Simulation summary

* Mg₃Zn₃TeSe₅ (P31m, #157): AM05 me* 0.14 m_e
* Zr₂Si₂SO₇ (Cm, #8): DFT-PBE me* 1.95 m_e
* B₆N₃AsP₂ (P31m, #157): DFT-PBE (remark: doubtful) me* 0.49 m_e
* CsKSnCl₆ (F-43m, #216): DFT-PBE me* 0.59 m_e
* Sn₃Si₂GeO₁₂ (P2, #3): optB88-vdW me* 0.50 m_e
* Mg₃Cd₅Zn₂S₆Se₄ (P1, #1): TASK me* 0.25 m_e
* Be₂Zn₆S₆TeSe (Pm, #6): DFT-PBE me* 0.19 m_e
* Al₂TaNbO₈ (Cm, #8): DFT (r2SCAN) me* 2.79 m_e
* Zn₄Cd₄S₄Se₃Te (Pm, #6): r2SCAN+D4 me* 0.14 m_e
* ordered Ga₀.₈Al₀.₂P (Imm2, #44): DFT-PBE (remark: doubtful) me* 0.34 m_e
* HfSnS₃O (Cm, #8): DFT (r2SCAN) me* 0.43 m_e
* NbMo₂ReS₈ (Pm, #6): rev-vdW-DF2 me* 0.71 m_e
* ordered ZrSe₁.₅S₁.₅ (Pm, #6), nanosheet, N = 2 layers: PBE+D3(BJ) (remark: doubtful: the gap is so narrow that the bands may be inverted) me* 0.38 m_e
* LuAlO₃ (R32, #155): DFT-PBEsol me* 0.41 m_e
* ScZnAlO₄ (R3m, #160): DFT-PBE me* 0.41 m_e
* ordered WSe₀.₅Te₁.₅ (C2/m, #12): rev-vdW-DF2 me* 0.45 m_e
* ordered Sc₀.₅In₀.₅N (Pmmn, #59): DFT-PBE me* 0.24 m_e
* Mg₃Zn₃Al₄N₈ (C2, #5): DFT (r2SCAN) me* 0.24 m_e
* Al₄TaNb₃O₁₆ (Immm, #71): DFT-PBEsol me* 0.86 m_e
* BiSb₃S₂Te₄ (Cm, #8): r2SCAN+D3(BJ) (remark: doubtful: the gap is so narrow that the bands may be inverted) me* 0.18 m_e
* NbSeSBr2 (C2/m): PBE+D3(BJ) me* 1.53 m_e
* Hf2GeN4 (Imma): DFT (r2SCAN) me* 0.45 m_e
* AgCuAl₂O₄ (P-6m2, #187): DFT-PBE me* 0.65 m_e
* Ga₃BP₄ (P-43m, #215): DFT-PBE me* 0.28 m_e